At the BEEF-vdW on rev-vdW-DF2 geometries level, an ordered monolayer of the amine C8H19N (R-NH2 → RNH2*, R = octyl) on unmodified copper (100) (remark: this kind of calculation missed its lab check; at one density or more, not every molecule is bonded to the surface) shows an optimal packing density among 3.94, 4.51 and 5.26 (lowest energy per molecule) of 4.51 molecules/nm².
At the harmonic transition-state theory on optB88-vdW//rev-vdW-DF2 level, SiHI2(a) → SiHI(a) + I(a) on NiSi(111)-Ni/Si (remark: the same calculation in rev-vdW-DF2 missed its lab check on barriers) shows a log10 of the forward rate constant in s⁻¹ at 200 °C of 11.8, a log10 of the forward rate constant in s⁻¹ at 300 °C of 12.0, a log10 of the forward rate constant in s⁻¹ at 400 °C of 12.1 and a log10 k_b (s⁻¹ per site, unit coverages) at 300 °C of 6.1.
According to rev-vdW-DF2//r²SCAN+rVV10, the etch step *ReO3 + *F → ReO3F(g) (the Re is an adatom, and takes F from the terrace) on Re(0001) with 8.6 F per nm² on its terrace (1.05 nm² cell) (remark: not checked against measurements; a higher saddle may lie on the way; other bonds change too) has an activation barrier of 0.68 eV, an E_TS − E_products(ads) of 0.93 eV and an overall barrier including desorption (largest rise from any state to a later one) of 2.64 eV.
At the ωB97M-V//ωB97X-D3(BJ) level, gaseous Al(OiPr)2 (name: diisopropoxoaluminium) shows an Al 3s contribution to the orbital occupied by the extra electron at the optimized anion geometry of 51 %, an Al 3p contribution to the orbital occupied by the extra electron at the optimized anion geometry of 28 %, an O 2p contribution to the orbital occupied by the extra electron at the optimized anion geometry of 10 %, a fraction of the excess-electron orbital not spanned by the occupied free-atom shells at the anion equilibrium geometry of 5 % and an RMS radius of the excess-electron orbital in the relaxed anion of 1.9 Å.
According to rev-vdW-DF2, CH3CH(CH3)CH(CH3)CH3 adsorbed on Ru(0001) (remark: this method missed its lab check) has an E_ad (negative = bound) of -0.69 eV and a formation energy referenced to gas-phase CH4 and H2 of 2.47 eV.
According to r2SCAN meta-GGA, the inversion domain boundary of the type IDB* on (10-10) in ZnO in P63mc (with 10×10²⁰ free electrons per cm³) (remark: not checked against measurements) has a fault energy per unit area of 173 mJ/m².
At the PBE0-D3(BJ)//ωB97X-D3(BJ) level, gaseous ZrF3(NMe2) (name: (dimethylamido)trifluorozirconium) (remark: not checked against measurements) shows a vertical ionization energy of 9.00 eV, an adiabatic IP of 8.36 eV, an EA_ad of 0.20 eV and a vertical detachment energy (VDE) of the anion of 1.49 eV.
According to HSE06 on r²SCAN geometries, a Zn atom (neighbours O at 1.91, 1.91 and 1.95 Å; nearest metal Zn at 2.82 Å; 2.28 Å from the defect) at an O vacancy (charge +2; the missing O was bonded to 1 Ga and 2 Zn; nearest metals Zn at 2.3 Å, Zn at 2.6 Å, Zn at 2.7 Å, Zn at 2.7 Å and Ga at 3.1 Å) in amorphous GaZnO_x (Ga/Zn = 1/5) (remark: such values missed their lab check; a learned potential made the glass; includes a lasting rearrangement of the glass) has a ⁶⁷Zn quadrupole coupling constant (C_Q) of 50.4 MHz and an asymmetry parameter of the nuclear quadrupole interaction of 0.16.